First-principles data

| Crystal | Space group | Case | Theory | Work function [eV] |
|---|---|---|---|---|
| Cs$_9$Tl$_4$O$_3$ | I23 | (211) slab, outermost layer Cs, subsurface Cs and 2 Cs | r2SCAN | 1.66 |